DFT results

Within DFT-PBE, orthorhombic PTO (PbTiO$_3$) in Amm2, no. 38 is found to have a harmonic average of the effective mass of holes over crystal directions of 0.506 m_e. orthorhombic BaSrZr$_2$O$_6$ (barium strontium zirconium oxide) in Pmm2, no. 25 was studied in MACE-MPA-0 (machine-learned potential), where its E$_f$ equals -3.37 eV per atom. Within DFT-PBE, orthorhombic Nb$_3$Co$_4$Si$_7$ (niobium cobalt silicide) in Cmcm, no. 63 is found to have a calculated lowest unoccupied minus highest occupied band energy on the Brillouin-zone sampling grid (can exceed the band gap, 0 if smaller than 0.1 eV) of 0.00 eV. monoclinic Ge$_4$SiSn in C2, no. 5 was studied in DFT-PBEsol, where its E$_f$ equals 0.13 eV per atom. Within PBE+D3(BJ), Re2WMoTe8 in Pm (at 6 GPa) is found to have a near-Fermi-level density of states (DOS, window half-width ≈ 0.4 eV) of 0.406 states/eV per atom. monoclinic NbS$_7$SeW$_3$ in Pm, no. 6 was studied in PBE+D3(BJ) (remark: doubtful), where its near-Fermi-level density of states (DOS, window half-width ≈ 0.4 eV) equals 0.234 states/eV per atom. Within revPBE, cubic intermetallic ScRuCd$_2$ in Fm$\bar{3}$m, no. 225 (in the ScRuGa$_2$ lattice) is found to have a near-Fermi-level density of states (DOS, window half-width ≈ 0.2 eV) of 1.052 states/eV per atom and an average Fermi velocity of 3.352 10⁵ m/s. LiLaW2O8 in I-4 (-2% biaxial strain in the (001) plane) was studied in DFT-PBEsol, where its cell parameter a equals 5.191 angstrom, its lattice parameter c equals 11.43 angstrom, its crystal density equals 6.917 g/cm^3, its average distance from each atom to its closest neighbor equals 1.904 angstrom, its d$_{min}$(W–first shell) equals 1.798 angstrom and its d$_{max}$ from W to its first coordination shell equals 1.800 angstrom.